DFT results

[binary-encounter-Bethe (BEB) theory on Hartree-Fock orbitals with an ωB97M-V threshold] gaseous SiH(SiH3)2, name: hydridobis(silyl)silicon (remark: not checked against measurements): electron-impact ionization rate constant (Maxwellian EEDF, Te = 2 eV) = 6.2e-16 m³/s, electron-impact ionization rate constant (Maxwellian EEDF, Te = 3 eV) = 4.1e-15 m³/s, electron-impact ionization rate constant (Maxwellian EEDF, Te = 5 eV) = 2.3e-14 m³/s, electron-impact ionization rate constant (Maxwellian EEDF, Te = 10 eV) = 1.1e-13 m³/s
[binary-encounter-Bethe (BEB) theory on Hartree-Fock orbitals with an ωB97M-V threshold] gaseous AlH2(OEt), name: ethoxodihydridoaluminium (remark: not checked against measurements): electron-impact ionization rate constant (Maxwellian EEDF, Te = 2 eV) = 1.8e-16 m³/s, electron-impact ionization rate constant (Maxwellian EEDF, Te = 3 eV) = 1.7e-15 m³/s, electron-impact ionization rate constant (Maxwellian EEDF, Te = 5 eV) = 1.2e-14 m³/s, electron-impact ionization rate constant (Maxwellian EEDF, Te = 10 eV) = 6.9e-14 m³/s
[binary-encounter-Bethe (BEB) theory on Hartree-Fock orbitals with an ωB97M-V threshold] gaseous CF2BrCF2Br, name: 1,2-dibromotetrafluoroethane (remark: not checked against measurements): electron-impact ionization rate constant (Maxwellian EEDF, Te = 2 eV) = 1.6e-16 m³/s, electron-impact ionization rate constant (Maxwellian EEDF, Te = 3 eV) = 1.6e-15 m³/s, electron-impact ionization rate constant (Maxwellian EEDF, Te = 5 eV) = 1.2e-14 m³/s, electron-impact ionization rate constant (Maxwellian EEDF, Te = 10 eV) = 7.4e-14 m³/s
[binary-encounter-Bethe (BEB) theory on Hartree-Fock orbitals with an ωB97M-V threshold] gaseous PH2Cl, name: chlorophosphine (remark: not checked against measurements): electron-impact ionization rate constant (Maxwellian EEDF, Te = 2 eV) = 1.8e-16 m³/s, electron-impact ionization rate constant (Maxwellian EEDF, Te = 3 eV) = 1.6e-15 m³/s, electron-impact ionization rate constant (Maxwellian EEDF, Te = 5 eV) = 1.1e-14 m³/s, electron-impact ionization rate constant (Maxwellian EEDF, Te = 10 eV) = 5.5e-14 m³/s
[binary-encounter-Bethe (BEB) theory on Hartree-Fock orbitals with an ωB97M-V threshold] gaseous HfH2, name: hafnium dihydride (remark: not checked against measurements; Hartree-Fock's electronic state may differ from DFT's; spin-contaminated): electron-impact ionization rate constant (Maxwellian EEDF, Te = 2 eV) = 1e-15 m³/s, electron-impact ionization rate constant (Maxwellian EEDF, Te = 3 eV) = 5.1e-15 m³/s, electron-impact ionization rate constant (Maxwellian EEDF, Te = 5 eV) = 2.1e-14 m³/s, electron-impact ionization rate constant (Maxwellian EEDF, Te = 10 eV) = 7.5e-14 m³/s
[binary-encounter-Bethe (BEB) theory on Hartree-Fock orbitals with an ωB97M-V threshold] gaseous Ru(EtCp)(CO)2, name: dicarbonyl(ethylcyclopentadienyl)ruthenium (remark: not checked against measurements; Hartree-Fock's electronic state may differ from DFT's): electron-impact ionization rate constant (Maxwellian EEDF, Te = 2 eV) = 9e-16 m³/s, electron-impact ionization rate constant (Maxwellian EEDF, Te = 3 eV) = 5.6e-15 m³/s, electron-impact ionization rate constant (Maxwellian EEDF, Te = 5 eV) = 3.2e-14 m³/s, electron-impact ionization rate constant (Maxwellian EEDF, Te = 10 eV) = 1.6e-13 m³/s
[binary-encounter-Bethe (BEB) theory on Hartree-Fock orbitals with an ωB97M-V threshold] gaseous TaI, name: tantalum monoiodide (remark: not checked against measurements; Hartree-Fock's electronic state may differ from DFT's; a ground state's spin is unsure): electron-impact ionization rate constant (Maxwellian EEDF, Te = 2 eV) = 1.3e-15 m³/s, electron-impact ionization rate constant (Maxwellian EEDF, Te = 3 eV) = 7.2e-15 m³/s, electron-impact ionization rate constant (Maxwellian EEDF, Te = 5 eV) = 3.3e-14 m³/s, electron-impact ionization rate constant (Maxwellian EEDF, Te = 10 eV) = 1.2e-13 m³/s
[binary-encounter-Bethe (BEB) theory on Hartree-Fock orbitals with an ωB97M-V threshold] gaseous SnOCl2, name: dichlorooxotin (remark: not checked against measurements): electron-impact ionization rate constant (Maxwellian EEDF, Te = 2 eV) = 1.6e-16 m³/s, electron-impact ionization rate constant (Maxwellian EEDF, Te = 3 eV) = 1.6e-15 m³/s, electron-impact ionization rate constant (Maxwellian EEDF, Te = 5 eV) = 1.2e-14 m³/s, electron-impact ionization rate constant (Maxwellian EEDF, Te = 10 eV) = 6.9e-14 m³/s